Simulation summary

## Cd-doped wurtzite ZnO with Cd on 8.33% of cation sites, (0001) film, -2% biaxial strain, one Zn44Cd4O48 SQS
GGA-PBEsol results
remark: not checked against measurements; the gap is narrow, which makes responses unsure
c-axis longitudinal acoustic velocity with piezoelectric stiffening: 6.53 km/s

## wurtzite AlN with Fe on 8.33% of the cation sites, stress-free, one quasi-random Al44Fe4N48 cell
r2SCAN+rVV10 results
c-axis longitudinal acoustic velocity with piezoelectric stiffening: 10.71 km/s